Computed values

1. interstitial Si near the interface of HfO2/SiO2 on Si(001), 0.4 Å into the amorphous SiO2 from interface 2, the first interface of SiO2 with HfO2, bonded to 3 O + 1 Si at charge +2, bonded to 3 O + 1 Si at charge 0: HISS (remark: one site in one model; one charge is only metastable; includes a wider rearrangement of the stack; not converged with the cell's size; the same calculation in HSE06 missed its lab check) transition level above valence band of Si (+2/0) 1.72 eV
2. interstitial hydrogen near the SiO2/Si(111) heterointerface, distance to interface 1 = 0.1 Å, in a-SiO2, CN(Si) = 2 at q = +1, CN(Si) = 1 at q = -1: DFT (r2SCAN) (remark: one site in one model; a metastable level in HSE06; the same calculation in HSE06 missed its lab check) transition level above valence band of Si (+1/0) 0.42 eV